LiRh2Ge [Fm-3m] by r2SCAN => atomic volume 12.6 Å³/atom